[r2SCAN+U] ZnNiPtO4 (Imma): spacing between the uppermost valence band and the next one of like spin = 0.23 eV
[DFT-r2SCAN] LaTi2Sn (Cmcm): density of states at the Fermi energy = 0.50 per eV per atom
[DFT-r2SCAN] Ir₅CuGa₆ (P2/m): interband ε_2 at 0.5 eV = 55, interband ε_2 at 0.75 eV = 37, interband ε_2 at 1 eV = 23, interband ε_2 at 1.25 eV = 30, interband ε_2 at 1.5 eV = 26, interband ε_2 at 2 eV = 17
[r2SCAN+rVV10] Li₃PaPu₂Te₆ (C2/m): theoretical energy gap including spin-orbit interaction = 0.00 eV